{"compound": "Si", "system": "Te at a substitutional site (Te_{Si}), +1 charge state with 1 unpaired e⁻", "method": "DFT (r2SCAN)", "Te off-site displacement Δr [Å]": 0.02}